First-principles data

PW6B95-D3(BJ)//ωB97X-D3(BJ) gives the homogeneous gas reaction RuO$_4$ + GeH$_4$ → RuO$_2$(GeH$_3$O)(OH) (addition route) (remark: not checked against measurements) a reaction enthalpy at 298 K of -264.1 kJ/mol. PW6B95-D3(BJ)//ωB97X-D3(BJ) predicts that the gas-phase oxygen transfer IrCl3 + N2O → IrOCl3 + N2 (remark: the same calculation in ωB97M-V missed its lab check on transition metals' reaction enthalpies; strong spin-orbit coupling is left out) has a reaction enthalpy at 298 K of -179.0 kJ/mol. PW6B95-D3(BJ)//ωB97X-D3(BJ) gives the gas-phase reaction Hf(CH3O)(MeCp)2(CH3) + cyclo[OSiH2OSiH2OSiH2] → Hf(OSiH2OSiH2OSiH2OCH3)(MeCp)2(CH3) (second reactant: a molecular model of a siloxane ring of three Si; surface modeled: silica) (remark: not checked against measurements) a reaction enthalpy at 298 K of -63.2 kJ/mol. PBE0-D3(BJ)//ωB97X-D3(BJ) gives the reaction of BBr$_3$ with CH$_3$CH(CH$_3$)OH to form BBr$_2$OCH(CH$_3$)$_2$ and HBr in the gas phase a reaction enthalpy at 298 K of -78.5 kJ/mol. PW6B95-D3(BJ)//ωB97X-D3(BJ) predicts that vapor-phase SiCl$_2$ insertion into a bond of SiH(CH$_3$)$_3$ producing CH$_3$SiH(CH$_3$)SiCl$_2$CH$_3$ has a reaction enthalpy at 298 K of -151.8 kJ/mol. ωB97M-V//ωB97X-D3(BJ) gives the gas-phase abstraction pathway from IrCl₃ + SiCl₃ to IrCl₂ + SiCl₄ (remark: this method missed its lab check on transition metals' reaction enthalpies; strong spin-orbit coupling is left out) a reaction enthalpy at 298 K of -241.4 kJ/mol, a Gibbs energy of reaction at 100 °C and 1 bar of -224.6 kJ/mol, a Gibbs energy of reaction at 200 °C and 1 bar of -220.0 kJ/mol, a Gibbs energy of reaction at 300 °C and 1 bar of -215.4 kJ/mol and a Gibbs energy of reaction at 400 °C and 1 bar of -210.8 kJ/mol. PBE0-D3(BJ)//ωB97X-D3(BJ) predicts that the reaction of Ga(C$_2$H$_5$)$_3$ with CH$_3$CH$_2$OH to form Ga(CH$_3$CH$_2$O)(C$_2$H$_5$)$_2$ and C$_2$H$_6$ in the gas phase has a reaction enthalpy at 298 K of -90.5 kJ/mol. ωB97M-V//ωB97X-D3(BJ) gives WH$_3$F$_3$ + SiH$_4$ → WH$_4$F$_2$ + SiH$_3$F (gas-phase ligand exchange) (remark: not checked against measurements) a reaction enthalpy at 298 K of -0.5 kJ/mol, a Gibbs energy of reaction at 100 °C and 1 bar of -2.8 kJ/mol, a Gibbs energy of reaction at 200 °C and 1 bar of -3.4 kJ/mol, a Gibbs energy of reaction at 300 °C and 1 bar of -3.9 kJ/mol and a Gibbs energy of reaction at 400 °C and 1 bar of -4.3 kJ/mol.